DFT results

We ran PBE on a sheet of Hf2ZrPtS8 and found that its ionization potential (IP) is 6.31 eV.
We ran PBEsol on a (101̄1)-oriented Al₂CaGe₂ surface (P3̄m1) (6.5 Å thick film) and found that its ionization potential (IP) is 4.25 eV.
We ran PBE on a (100)-oriented OsSSn surface (Pmn2₁) (6.1 Å thick film) and found that its ionization potential (IP) is 4.33 eV.
We ran r2SCAN on a (112̄0)-oriented ferroelectric LiO₃Ta surface (7.8 Å thick film) and found that its ionization potential (IP) is 7.33 eV.
Experimentally, GaN (P63mc) has an ionisation energy of 7.5 eV (p-type; sum of electron affinity and band gap). We ran PBE on a (110)-oriented cubic GaN surface (8.0 Å thick film) and found that its ionization potential (IP) is 5.72 eV.
We ran PBE+D3(BJ) on a (110)-oriented thortveitite-type As₂Mg₂O₇ surface (10.2 Å thick film) and found that its ionization potential (IP) is 7.66 eV.
We ran r2SCAN on the (11-20) surface of Ga4P2AsSb (R3m) (8.1 Å film) and found that its ionization potential (IP) is 5.19 eV.
We ran PBE on a (112̄0)-oriented AlCdInO₄ surface (R3m) (8.4 Å thick film) and found that its ionization potential (IP) is 5.83 eV.
When a sheet of Ti2N2FBr (Pmm2) (2 layers) is calculated with PBE+D3(BJ) (remark: doubtful), the ionization potential (IP) is 6.56 eV.
When a two-dimensional crystal of ClPZr (P3m1) (3-layer stack) is calculated with LDA (remark: doubtful), the ionization potential (IP) is 4.76 eV.
We ran PBEsol on a (001)-oriented slab of FeS₂ (~8 Å thick, outermost S replaced by Te) and found that its ionization potential (IP) is 4.46 eV.
When a two-dimensional crystal of O₂PbSn (P4/nmm) (4-layer stack) is calculated with PBE+D3(BJ), the ionization potential (IP) is 3.38 eV.